{"compound": "UO2", "space_group": "Fm-3m", "system": "H substituting for O, 1 in 16", "method": "HSE06", "remark": "doubtful: the cells may be in different spin or electronic states, so their differences needn't come from the stated change", "N(E) within ~0.4 eV of EF [states/eV per atom]": 0.168, "spin polarisation near the Fermi level [%]": 97.20}
{"compound": "TlCa₃N", "space_group": "Pm-3m, cubic", "system": "Na_Ca center, 1-in-24 replacement", "method": "BEEF-vdW", "remark": "doubtful", "N(E) within ~0.4 eV of EF [states/eV per atom]": 0.665}
{"compound": "Ta₂Zr₃C₅", "space_group": "C2/m, monoclinic", "system": "W_Ta center, 1-in-6 replacement", "method": "optB88-vdW", "N(E) within ~0.4 eV of EF [states/eV per atom]": 0.281}
{"compound": "WV", "space_group": "Fd-3m, cubic", "method": "HISS", "N(E) within ~0.4 eV of EF [states/eV per atom]": 0.792}
{"compound": "MnWVTi", "space_group": "F-43m, cubic", "system": "Li_Mn center, 1-in-8 replacement", "method": "r2SCAN-L", "N(E) within ~0.4 eV of EF [states/eV per atom]": 1.195}
{"compound": "Zn₁₁CoMg", "space_group": "P-1, triclinic", "system": "Va_Zn⁰ center (next to 1 Co, 2 Mg and 9 Zn), supercell of 26 atoms", "method": "r2SCAN", "N(E) within ~0.4 eV of EF [states/eV per atom]": 0.325}
{"compound": "MnNbTaB₄", "space_group": "Imm2, orthorhombic", "method": "HISS", "N(E) within ~0.4 eV of EF [states/eV per atom]": 0.185, "spin polarisation near the Fermi level [%]": 9.45, "highest spin moment of any atom [μB]": 3.365}
{"compound": "Rh₄TiCa₂As₃", "space_group": "P-4m2, tetragonal", "system": "Pb_As center (4-fold site), 1-in-9 replacement", "method": "HSE06", "N(E) within ~0.4 eV of EF [states/eV per atom]": 0.448}
{"compound": "Au3Ag", "space_group": "Cmmm", "method": "r2SCAN", "N(E) within ~0.4 eV of EF [states/eV per atom]": 0.257}
{"compound": "SrCuAs", "space_group": "I41md", "system": "La substituting for Sr, 1 in 10", "method": "PBEsol", "N(E) within ~0.4 eV of EF [states/eV per atom]": 0.300}
{"compound": "GeSi₄C₂", "space_group": "Cm, monoclinic", "system": "Hᵢ⁰ center, supercell of 42 atoms", "method": "r2SCAN", "N(E) within ~0.4 eV of EF [states/eV per atom]": 0.124}
{"compound": "Ga₂ZrMg", "space_group": "P4/mmm, tetragonal", "system": "Zn_Ga center, 1-in-16 replacement", "method": "optB88-vdW", "N(E) within ~0.4 eV of EF [states/eV per atom]": 0.323}
{"compound": "Fe3O4", "space_group": "Amm2", "system": "Be substituting for Fe (site 1 of 2), 1 in 18", "method": "vdW-DF2", "N(E) within ~0.4 eV of EF [states/eV per atom]": 0.603, "spin polarisation near the Fermi level [%]": 1.21, "net spin magnetisation per cell [μB]": 4.05, "highest spin moment of any atom [μB]": 3.597}
{"compound": "In₂Ba₆O", "space_group": "P2₁/c, monoclinic", "method": "vdW-DF3-opt2", "N(E) within ~0.4 eV of EF [states/eV per atom]": 0.977}
{"compound": "CuAl2-type NiTa₂", "space_group": "I4/mcm, tetragonal", "method": "HSEsol", "N(E) within ~0.4 eV of EF [states/eV per atom]": 0.674}
{"compound": "GaNiIr₂", "space_group": "Fm-3m, cubic", "system": "Ru_Ir center, 1-in-16 replacement", "method": "r2SCAN", "N(E) within ~0.4 eV of EF [states/eV per atom]": 0.611, "spin polarisation near the Fermi level [%]": -48.77, "net spin magnetisation per cell [μB]": 15.98, "highest spin moment of any atom [μB]": 1.109}